CCSD(T)//ωB97X-D3(BJ) run on gas-phase electron-impact dissociative ionization AgI + e⁻ → I⁺ + Ag + 2e⁻ (remark: not checked against measurements; includes a large, rough spin-orbit shift) finished: thermochemical reaction threshold ΔE(0 K) = 12.61 eV
r2SCAN+rVV10 with HSE06 band edges run on 2H-MoS2 (P63/mmc), Cl on S's site, in the growth that favours it most, with chemical potentials relative to the elements of -1.92 eV for Cl and -1.49 eV for S (remark: not checked against measurements) finished: formation energy at the VBM for charge state +1 = 0.46 eV, formation energy at the VBM for charge state 0 = 1.45 eV, formation energy at the VBM for charge state -1 = 2.87 eV, defect formation enthalpy with the Fermi energy at midgap = 1.20 eV
transition-state theory on r2SCAN+rVV10 run on amorphous Si3N4 film surface with NH2 and NH site densities of 4.3 and 4.3 nm⁻², respectively, (cyclopentadienyl)tris(dimethylamido)hafnium adsorbed on a full inhibitor layer of methanesulfonic acid (bound by MeSO3H + NH2* → CH3SO3* + NH3; 3.4 per nm²), 1.16 nm² cell, gas at 10 Pa (remark: not checked against measurements; one patch of a glass that a learned potential made; the slab has a lower form; with estimated vibrations) finished: log10 θ_eq of the intact molecule at 250 °C, neglecting reactions = -8.4
rev-vdW-DF2 run on bare monoclinic WO3(001) substrate, ordered monolayer of the phosphonic acid C18H39O3P (R-PO(OH)2 → RPO3H* + H*, R = octadecyl, H* on a surface anion), 1.84 molecules per nm², 1 per cell (remark: this kind of calculation missed its lab check; such tilts were far too large; protons moved, so the layer isn't quite the equation's product) finished: cant angle of the chains from the surface normal = 69 deg
scalar-relativistic ωB97M-V run on an isolated pair of neutral C and Sb atoms, lowest electronic state found, relative to the separate atoms (remark: not checked against measurements) finished: pair potential V(r) at r = 1.8 Å = -3.049 eV
HSE06 run on monoclinic zirconia (No. 14), (O_i–Ge_Zr) defect complex, in its lowest form at each charge (remark: not checked against measurements) finished: (+/0) CTL above the VBM = 1.21 eV, d(E_T − E_V)/dp, +1/0 level = 30 meV/GPa, pressure coefficient of E_C − ε(+1/0) = -34 meV/GPa
r2SCAN+rVV10 run on Si(110) with H termination away from the reaction site, reaction Ga(C2H5)3(g) → Ga(C2H5)2* + C2H5* (dissociative adsorption) at two bonded surface atoms (bare Si and bare Si), 1.25 nm² cell finished: ZPE(adsorbed state before reaction) − ZPE(separated reactants) = 0.01 eV, zero-point energy correction to the reaction energy from the separated reactants to the product = 0.05 eV
r2SCAN on r2SCAN+rVV10 geometries run on bare TiN(100), surface N atom (bonded to 5 Ti, and to Ta of the adsorbate; 0.2 Å above the adsorbate-free surface's top heavy atom) beside intact adsorbed Ta(NMe2)5, coverage 0.86 per nm² finished: ground-state q_Bader(N) = -1.91 e, Bader charge of N with the core hole (hole charge included) = -1.58 e
r²SCAN run on amorphous ternary oxide containing indium and gallium in a mole ratio of 1 to 5, O atom (bonded to 3 Ga; 3.26 Å from the defect) at an O vacancy holding one H (charge -1; as H on metal; the missing O was bonded to 1 In and 3 Ga; nearest metals Ga at 1.5 Å, Ga at 2.1 Å, Ga at 2.1 Å, In at 2.3 Å and In at 3.5 Å) (remark: not checked against measurements; a learned potential made the glass; metals trap two of the electrons, and in HSE06 such forms are almost never as stable as charge +1; without the cell's charged background, about 0.2 eV higher per unit of positive charge; with the core hole its sign may differ) finished: ΔE_B(O 1s, initial state) with respect to the pristine-film O average = -0.14 eV, O 1s BE shift (initial state only, same atom, defective minus pristine) = -0.25 eV
PBEsol ΔSCF on r2SCAN geometries run on B4 zinc oxide, (V_O–S_O) defect complex, charge +2, atom: Zn with 2 O at 1.87 Å and 1 S at 2.21 Å, 2.2 Å from the defect (remark: such values missed their lab check, which had only other elements) finished: change in zinc 2p binding energy from its perfect-crystal value = 1.71 eV
scalar-relativistic ωB97M-V run on an isolated pair of neutral Sn and Sb atoms, lowest electronic state found, relative to the separate atoms (remark: not checked against measurements) finished: pair potential V(r) at r = 1.4 Å = 51.25 eV, pair potential V(r) at r = 1.5 Å = 33.52 eV, pair potential V(r) at r = 1.6 Å = 21.68 eV, pair potential V(r) at r = 1.8 Å = 8.132 eV, pair potential V(r) at r = 2 Å = 1.848 eV, pair potential V(r) at r = 2.2 Å = -0.849 eV
r²SCAN run on Ta (Im-3m), in tension along [110], other stresses relaxed finished: d(Ta–Ta) (most elongated Ta–Ta bond, tensile strain ε = 0%) = 2.860 Å, d(Ta–Ta) (most elongated Ta–Ta bond, tensile strain ε = 1%) = 2.875 Å, d(Ta–Ta) (most elongated Ta–Ta bond, tensile strain ε = 2.5%) = 2.898 Å, d(Ta–Ta) (most elongated Ta–Ta bond, tensile strain ε = 5%) = 2.936 Å, d(Ta–Ta) (most elongated Ta–Ta bond, tensile strain ε = 7.5%) = 2.970 Å
HSE06 on r2SCAN geometries run on amorphous InGaZnO4 (cooled at 270 K/ps), O atom (bonded to 3 In and 1 Ga; 2.80 Å from the defect) at an O vacancy (charge +2; the missing O was bonded to 1 In, 1 Ga and 1 Zn; nearest metals Zn at 2.1 Å, In at 2.5 Å, Ga at 3.0 Å, Ga at 3.1 Å and Ga at 3.5 Å) (remark: such values missed their lab check; a learned potential made the glass; the sign means little, as η is near 1) finished: C_Q(¹⁷O) = -1.75 MHz
scalar-relativistic ωB97M-V run on an isolated pair of neutral Ta and Au atoms, lowest electronic state found, relative to the separate atoms (remark: not checked against measurements; lacks spin-orbit coupling, which matters here) finished: pair potential V(r) at r = 1.1 Å = 188.9 eV, pair potential V(r) at r = 1.2 Å = 118.4 eV, pair potential V(r) at r = 1.3 Å = 74.69 eV, pair potential V(r) at r = 1.4 Å = 47.19 eV, pair potential V(r) at r = 1.5 Å = 29.73 eV, pair potential V(r) at r = 1.6 Å = 18.36 eV
ωB97X-D3(BJ) run on gas-phase reaction Zr(N(CH3)2)4 + SiH(NH2)3 → ZrH(N(CH3)2)3 + Si(NH2)3(N(CH3)2), second reactant: a molecular model of a hydride on nitride; surface modeled: silicon nitride finished: length of the first reactant's zirconium–nitrogen bond undergoing reaction = 2.05 Å, BO_Mayer(Zr–N) of the reacting bond in reactant 1 = 0.90, q_Hirshfeld(Zr) in the first reactant = 0.67 e, bond distance d(Si–H) (reactant 2, reacting bond) = 1.49 Å, Mayer bond order of the second reactant's reacting silicon–hydrogen bond = 0.95, Hirshfeld atomic charge q(Si) in the second reactant = 0.42 e
transition-state theory on rev-vdW-DF2//r2SCAN+rVV10 run on clean (0001) facet of Ru, reaction HfCp(NMe2)3 → Hf(C5H5)(NMe2)2* + NMe2* (HfCp(NMe2)3 = (cyclopentadienyl)tris(dimethylamido)hafnium) at a full inhibitor layer of 1,2,4-triazole (bound by triazole → C2H3N3*; 3.8 per nm²), 1.57 nm² cell, gas at 10 Pa (remark: not checked against measurements; a structure isn't fully relaxed; from a constrained structure, not a true saddle; the final products' energy is unknown; the inhibitors move aside, over an unknown barrier; with estimated vibrations) finished: log10(r_net / s⁻¹) per site at 150 °C, competing reactions neglected = -31.4, log10(r_net / s⁻¹) per site at 250 °C, competing reactions neglected = -26.8, log10(r_net / s⁻¹) per site at 350 °C, competing reactions neglected = -23.6